* Ga4Te3S (P-3m1): HSE06+D3(BJ) calculated widest gap near the Fermi level 0.670 eV, calculated gap between filled and empty levels 0.670 eV
* ferroelectric lithium tantalate, Cd at the Li position (Cd_Li), 1/8 substitution: HSE06 (remark: doubtful: it includes the strain energy of another functional's geometry) substitution energy 4.61 eV
* Ba2Ga3Al4Ge (P-4m2, no. 115): BEEF-vdW density of states within about 0.4 eV of the Fermi level 0.274 states/eV per atom
* BaSr2Zr2PbO9 (P3m1, no. 156): MACE-MPA-0 (machine-learned potential) volume 15.3 Å³ per atom
* BaCuCoF6 (C2), (100) surface, 8.4 Å film: r2SCAN largest spin moment on one atom 2.825 μB
* Mn6Rh5Pd (Cmmm, no. 65), (010) surface plane, 6.4-Å-thick slab: r2SCAN density of states within about 0.2 eV of the Fermi level 0.876 states/eV per atom, spin polarisation near the Fermi level 30.98 %, largest spin moment on one atom 4.232 μB
* Pt2CuAl (P4/mmm), Mn substituting for Cu, 25% Mn: LDA density of states within about 0.4 eV of the Fermi level 0.272 states/eV per atom, spin polarisation near the Fermi level -18.10 %, net spin moment of the cell 4.087 μB, largest spin moment on one atom 3.434 μB
* Ba2Cu2HfS5 (C2/m), (010) surface, 7.8 Å film: r2SCAN mean distance to the nearest neighbour 2.450 Å, distance between the film's outermost nuclei 6.939 Å, shortest distance between two atoms 2.214 Å
* α-nickel(II) sulfide (P6_3/mmc, no. 194), (10-10) surface plane, 11.8-Å-thick slab: PBEsol density of states within about 0.2 eV of the Fermi level 0.683 states/eV per atom
* Cs2CdAsH (P2_1/m, no. 11): PBEsol elastic Debye temperature 132.4 K
* YFeIn5 (P4/mmm), neutral B interstitial, 28-atom cell, from the pure elements: BLYP (remark: doubtful: it includes the strain energy of another functional's geometry) formation energy 1.98 eV
* Zr3NbC2N2 (R-3m, no. 166), (11-20) surface plane, 6.4-Å-thick slab: PBEsol surface energy 3.19 J/m²
* MgFe6P4 (P-6m2, no. 187), neutral Fe vacancy (V_Fe) (4-fold site), 33-atom simulation cell, with respect to the elemental phases: PBEsol formation energy 1.33 eV
* In3Ga3SSe5, Zn at the Ga position (Zn_Ga) (next to 1 In, 2 S and 1 Se) in a sheet, 1/9 substitution: r²SCAN+rVV10 ionization energy 5.97 eV
* Nb6Mo5Co (Immm, no. 71), (001) surface plane, 13.5-Å-thick slab: r2SCAN surface energy 2.87 J/m²
* rock-salt YSe (Fm-3m), (001) surface, 5.7 Å film: r2SCAN surface energy 0.42 J/m²
* Sc4S5Se (C2/m, no. 12), (010) surface plane, 5.5-Å-thick slab: SevenNet-0 (machine-learned potential) surface energy 0.82 J/m²
* KInSbH (R3m, no. 160), (11-20) surface plane, 9.1-Å-thick slab: HSE06 ionization energy 4.35 eV
* ZrInSeS (R3m, no. 160), (11-20) surface plane, 3.6-Å-thick slab: LDA (remark: doubtful: it includes the strain energy of another functional's geometry) surface energy 0.70 J/m²
* Th2N2Se (P-3m1, no. 164), S at the Se position (S_Se), 1/6 substitution: PET-OMat-S (machine-learned potential) substitution energy -0.28 eV
* CoPdNi2 (P4/mmm): r2SCAN calculated band gap 0.00 eV
* ZnBi2F8 (C2/m, no. 12): r²SCAN+D3(BJ) formation energy -2.59 eV per atom
* LuAP (Imma, no. 74), Pb at the Al position (Pb_Al), 1/8 substitution: r2SCAN lattice constant a 5.239 Å, lattice constant b 7.689 Å, lattice constant c 5.250 Å, mean distance from the doped site to its 6 nearest neighbours 2.216 Å, change in volume per atom 6.580 %
* potassium dichloroiodate (C2/c, no. 15), neutral K interstitial (K_i), cell size N_atoms = 32: optB88-vdW net spin moment of the cell 0.994 μB, largest spin moment on one atom 0.202 μB